Calculated properties

When the second transition state in the aqueous oxidation of the Si-Si bond of Si(SiH3)F2-SiH3 (a cluster model of silicon) by H2O2 with F⁻ (3 further explicit waters, etchant at 1 mol/L, its parts already together, multistep oxidation; at this point: Si-O forms, Si-Si breaks, O-O breaks and 3 H transfers) is calculated with ωB97M-V/SMD//B3LYP-D4, the Wiberg index of the scissile Si–Si bond to the leaving group is 0.65, the net atomic charge of the silicon centre from intrinsic atomic orbitals is 1.35 e and the IAO charge q(Si) of the leaving atom is 0.24 e.

When the first transition state in the aqueous cleavage of the Si-Si bond of SiH2(OH)-Si(SiH3)2GeH3 (a cluster model of SiGe) by HF (3 further explicit waters, etchant at 1 mol/L, associative path; at this point: Si-F forms and 2 H transfers) is calculated with ωB97M-V/SMD//B3LYP-D4, the Wiberg index of the scissile Si–Si bond to the leaving group is 0.91, the net atomic charge of the silicon centre from intrinsic atomic orbitals is 0.94 e, the IAO charge q(Si) of the leaving atom is -0.19 e and the Wiberg bond index of the forming Si–F bond is 0.31.

When the first intermediate in the aqueous cleavage of the Si-Si bond of SiH2(OH)-SiH(SiH3)2 (a cluster model of silicon) by HF (3 further explicit waters, etchant at 1 mol/L, associative path; at this point: adduct) is calculated with ωB97M-V/SMD//B3LYP-D4, the Wiberg index of the scissile Si–Si bond to the leaving group is 0.90, the net atomic charge of the silicon centre from intrinsic atomic orbitals is 0.99 e, the IAO charge q(Si) of the leaving atom is -0.05 e and the new-bond Si–F Wiberg index is 0.35.

When the intermediate in the aqueous cleavage of the Si-Si bond of SiH(SiH3)2-SiH3 (a cluster model of silicon) by two HF (3 further explicit waters, etchant at 1 mol/L, its parts already together, associative path; at this point: adduct) is calculated with ωB97M-V/SMD//B3LYP-D4, the Wiberg index of the scissile Si–Si bond to the leaving group is 0.96, the net atomic charge of the silicon centre from intrinsic atomic orbitals is 0.38 e, the IAO charge q(Si) of the leaving atom is 0.36 e and the new-bond Si–F Wiberg index is 0.36.

When the second transition state in the aqueous cleavage of the Si-Si bond of SiH2(OH)-SiF3 (a cluster model of silicon) by OH⁻ (3 further explicit waters, etchant at 1 mol/L, associative path; at this point: Si-Si breaks) is calculated with ωB97M-V/SMD//B3LYP-D4, the Wiberg index of the scissile Si–Si bond to the leaving group is 0.49, the net atomic charge of the silicon centre from intrinsic atomic orbitals is 1.17 e and the IAO charge q(Si) of the leaving atom is 1.23 e.

We ran ωB97M-V/SMD//B3LYP-D4 on the intermediate in the aqueous oxidation of the Si-Si bond of Si(SiH3)(OH)2-SiH3 (a cluster model of silicon) by H2O2 with HCl (3 further explicit waters, etchant at 1 mol/L, its parts already together, multistep oxidation; at this point: adduct) and found that its Wiberg index of the scissile Si–Si bond to the leaving group is 0.92, its net atomic charge of the silicon centre from intrinsic atomic orbitals is 1.04 e and its IAO charge q(Si) of the leaving atom is 0.33 e.

When the transition state in the aqueous oxidation of the Si-Si bond of SiH(SiH3)2-SiH3 (a cluster model of silicon) by Cl2 (3 further explicit waters, etchant at 1 mol/L, one-step oxidation; at this point: Si-Cl forms, Si-O forms, Si-Si breaks, Cl-Cl breaks and H transfer) is calculated with ωB97M-V/SMD//B3LYP-D4, the Wiberg index of the scissile Si–Si bond to the leaving group is 0.82, the net atomic charge of the silicon centre from intrinsic atomic orbitals is -0.08 e, the IAO charge q(Si) of the leaving atom is 0.51 e and the Wiberg bond index of the forming Si–Cl bond is 0.17.

When the second transition state in the aqueous cleavage of the Si-Si bond of SiH(OH)-Si on an edge of a ten-atom cage cut from silicon and capped with H, as on a (100) face (a cluster model of silicon) by HF (3 further explicit waters, etchant at 1 mol/L, associative path; at this point: Si-Si breaks) is calculated with ωB97M-V/SMD//B3LYP-D4, the Wiberg index of the scissile Si–Si bond to the leaving group is 0.10, the net atomic charge of the silicon centre from intrinsic atomic orbitals is 1.28 e and the IAO charge q(Si) of the leaving atom is -0.42 e.

We ran ωB97M-V/SMD//B3LYP-D4 on the first transition state in the aqueous cleavage of the Si-Si bond of Si(OH)3-SiH3 (a cluster model of silicon) by NH3 (3 further explicit waters, etchant at 1 mol/L, associative path; at this point: Si-N forms) and found that its Wiberg index of the scissile Si–Si bond to the leaving group is 0.90, its net atomic charge of the silicon centre from intrinsic atomic orbitals is 1.51 e, its IAO charge q(Si) of the leaving atom is 0.30 e and its Wiberg bond index of the forming Si–N bond is 0.20.

We ran ωB97M-V/SMD//B3LYP-D4 on the intermediate in the aqueous cleavage of the Si-Si bond of Si(SiH3)2(OH)-SiH3 (a cluster model of silicon) by HF2⁻ (no further explicit waters, etchant at 1 mol/L, associative path; at this point: adduct) and found that its Wiberg index of the scissile Si–Si bond to the leaving group is 0.95, its net atomic charge of the silicon centre from intrinsic atomic orbitals is 0.60 e, its IAO charge q(Si) of the leaving atom is 0.36 e and its new-bond Si–F Wiberg index is 0.40.

When the first transition state in the aqueous oxidation of the Si-Si bond of SiH2(OH)-SiH3 (a cluster model of silicon) by HO2⁻ (3 further explicit waters, etchant at 1 mol/L, multistep oxidation; at this point: Si-O forms) is calculated with ωB97M-V/SMD//B3LYP-D4, the Wiberg index of the scissile Si–Si bond to the leaving group is 0.94, the net atomic charge of the silicon centre from intrinsic atomic orbitals is 0.88 e, the IAO charge q(Si) of the leaving atom is 0.32 e and the Wiberg bond index of the forming Si–O bond is 0.19.

When aqueous SiF-Si at a corner of a ten-atom cage cut from silicon and capped with H, as on a (111) face (pre-attack state, target bond denoted by the dash) is calculated with ωB97M-V/SMD//B3LYP-D4, the Wiberg index of the scissile Si–Si bond to the leaving group is 0.96, the net atomic charge of the silicon centre from intrinsic atomic orbitals is 0.58 e, the IAO charge q(Si) of the leaving atom is 0.20 e, the E(HOMO) is -9.364 eV and the LUMO energy level (E_LUMO, potentially a diffuse state) is -0.008 eV.